Calculated properties

HSE06 hybrid DFT predicts that RbBrF2 (space group P6_3/mmc) (-1% (0001) biaxial strain) has a calculated energy gap of 4.57 eV.
CAM-B3LYP predicts that SiS2 (space group Pna21) has a calculated energy gap of 7.22 eV.
HSE06 hybrid DFT predicts that ordered AgI0.5Cl0.5 (space group P4/mmm) has a calculated energy gap of 1.52 eV.
HSE06 hybrid DFT gives La2O2Se (space group I4/mmm) (+0.5% (001) biaxial strain) a calculated energy gap of 3.47 eV.
HSE06 hybrid DFT gives Pd3Ni3CuAu2In3 (space group P-1) a calculated energy gap of 0.00 eV.
HSE06 hybrid DFT predicts that TiFeCoAl (space group F-43m) has a calculated energy gap of 1.42 eV.
HSE06 hybrid DFT predicts that FrYSe2 (space group R-3m) has a calculated energy gap of 2.70 eV.
HSE06 hybrid DFT gives Ba2ScO3Cl (space group P4/nmm) a calculated energy gap of 4.95 eV.
r2SCAN meta-GGA predicts that Ti2PdSi2 (space group P4/mbm) has a calculated energy gap of 0.00 eV.
TASK gives MgHgBeS3 (space group Imm2) a calculated energy gap of 2.73 eV.
DD-r2SCANH predicts that ordered Mg0.5Cd0.25Hg0.25Se (space group Pm) has a calculated energy gap of 2.29 eV.
r2SCAN-L gives PdZn2 (space group Fm-3m) a calculated energy gap of 0.00 eV.